beta-nickel monoaluminide | PW91 | density of states within about 0.2 eV of the Fermi level 0.407 states/eV per atom | mean Fermi velocity 7.457 10⁵ m/s
CoNiSi4 (P4/mmm), (101) surface, 9.2 Å film | DFT-PBE (remark: doubtful: the k-mesh, or the interpolation on it, may be too coarse) | density of states within about 0.2 eV of the Fermi level 0.229 states/eV per atom
hexagonal molybdenum phosphide(112̄0), 4.8 Å film | DFT-PBE (remark: doubtful) | density of states within about 0.2 eV of the Fermi level 0.399 states/eV per atom
fluorite-type LuH2 (Fm-3m), (110) surface, 7.0 Å film | DFT-PBEsol | density of states within about 0.2 eV of the Fermi level 0.240 states/eV per atom
FeB-type hafnium monosilicide(001), 10.4 Å film | WC | density of states within about 0.2 eV of the Fermi level 0.613 states/eV per atom
orthorhombic silver(II) fluoride, 2D sheet, 2 layers | r²SCAN+D3(BJ) | density of states within about 0.2 eV of the Fermi level 0.516 states/eV per atom
body-centered cubic molybdenum(110), 4.4 Å film | revPBE | density of states within about 0.2 eV of the Fermi level 1.043 states/eV per atom
L10 iron platinum(110) (No. 123), 7.6 Å film | WC | density of states within about 0.2 eV of the Fermi level 1.115 states/eV per atom | spin polarisation near the Fermi level -49.71 % | largest spin moment on one atom 3.087 μB
monoclinic tungsten diphosphide(100), 14.9 Å film | DFT-PBE | density of states within about 0.2 eV of the Fermi level 0.444 states/eV per atom
orthorhombic Ni₂Pd(010) (No. 71), 3.5 Å film | DFT-PBEsol | density of states within about 0.2 eV of the Fermi level 1.756 states/eV per atom | spin polarisation near the Fermi level -75.84 % | largest spin moment on one atom 0.821 μB
monoclinic GeSi₅Ta₃ (No. 5) | DFT-r2SCAN | density of states within about 0.2 eV of the Fermi level 0.344 states/eV per atom
rhombohedral CoOPtSe (No. 160) | DFT-PBE (remark: doubtful) | density of states within about 0.2 eV of the Fermi level 0.428 states/eV per atom
monoclinic GePdPtSi (No. 11) | DFT-PBEsol | density of states within about 0.2 eV of the Fermi level 0.260 states/eV per atom
cubic dititanium carbide(001), 6.4 Å film | DFT-PBEsol | density of states within about 0.2 eV of the Fermi level 0.769 states/eV per atom
orthorhombic GeSn(100) (No. 69), 11.0 Å film | DFT-PBE (remark: doubtful) | density of states within about 0.2 eV of the Fermi level 0.510 states/eV per atom
CoHf, (110) surface slab, about 9 Å thick, with Sn for the outermost Hf | DFT-PBEsol | density of states within about 0.2 eV of the Fermi level 0.735 states/eV per atom